| Crystal | Functional | Remark | Result |
|---|---|---|---|
| single Ru adatom on one layer of pseudomorphic Cu on Pt(111) | RPBE | not checked against measurements; the adatom is metastable, as it's lower once it enters or rearranges the surface; it's partly embedded in the top layer; functionals disagree on its spin; the added element's arrangement is assumed | ΔE_hop, easy direction 0.067 eV; Ea for exchange with a surface atom 0.039 eV |
| adsorbed Ga monomer on fully H-capped Si(111) (one H per topmost Si) | rev-vdW-DF2 | the same calculation in r2SCAN+rVV10 missed its lab check on barriers | ΔE_hop, easy direction 0.085 eV |
| a single Sb adatom on monolayer 1T-HfS2 | r²SCAN+rVV10 | this method missed its lab check on barriers; may depend on the cell and k-mesh | ΔE_hop, easy direction 0.215 eV |
| isolated Ir_ad on Ag(111) (biaxial tension, ε = 3%) | PBEsol | not checked against measurements; functionals disagree on its spin | ΔE_hop, easy direction 0.072 eV |
| one Ti adatom on a diamond(111) surface whose top C atoms each carry one H | r²SCAN+rVV10 | this method missed its lab check on barriers; a barrier under about 0.01 eV isn't resolved | ΔE_hop, easy direction 0.003 eV |
| single Au atom adsorbed on Ir(111) at a biaxial strain of −3% | r²SCAN+rVV10 | not checked against measurements | ΔE_hop, easy direction 0.150 eV |
| isolated Ag_ad on Au(111) (biaxial tension, ε = 3%) | RPBE | not checked against measurements | ΔE_hop, easy direction 0.078 eV |
| a single Cr adatom on bare AlN(10-10) | PBEsol | the same calculation in r2SCAN+rVV10 missed its lab check on barriers; assumes that the spin changes freely along the path | ΔE_hop, easy direction 0.214 eV; activation energy for adatom hopping in the second easiest direction 1.219 eV |
| single copper adatom on Al(111) whose surface layer is a quarter Zr | RPBE | not checked against measurements; the adatom is metastable, as it's lower once it enters or rearranges the surface; the added element's arrangement is assumed | ΔE_hop, easy direction 0.090 eV |
| a single Al adatom on Mo(211) | PBEsol | the same calculation in r2SCAN+rVV10 missed its lab check on barriers | ΔE_hop, easy direction 0.424 eV; activation energy for adatom hopping in the second easiest direction 1.831 eV; Ea for exchange with a surface atom 1.653 eV |
| a single W adatom on Cu(111) with Al in a quarter of its top layer | PBEsol | not checked against measurements; functionals disagree on its spin; the added element's arrangement is assumed | ΔE_hop, easy direction 0.292 eV; Ea for exchange with a surface atom 0.641 eV |
| Pb adatom on Ta(110) | r²SCAN+rVV10 | this method missed its lab check on barriers | ΔE_hop, easy direction 0.126 eV |
| a single Si adatom on monolayer 1T-PtS2 | r²SCAN+rVV10 | this method missed its lab check on barriers; the program warned about an electronic state | ΔE_hop, easy direction 0.233 eV |
| Ta adatom on Mg(0001) | r²SCAN+rVV10 | this method missed its lab check on barriers | ΔE_hop, easy direction 0.056 eV |
| isolated Ir atom adsorbed on the bare (10-10) facet of wurtzite ZnO | r²SCAN+rVV10 | this method missed its lab check on barriers; the adatom is metastable, as it's lower once it enters or rearranges the surface; it may sink or react before it hops; assumes that the spin changes freely along the path | ΔE_hop, easy direction 0.393 eV; activation energy for adatom hopping in the second easiest direction 1.278 eV |
| isolated In adatom on siloxane-terminated α-quartz SiO2(0001) | r²SCAN+rVV10 | this method missed its lab check on barriers; the search for paths was incomplete; a saddle lies slightly off the traced path | ΔE_hop, easy direction 0.070 eV |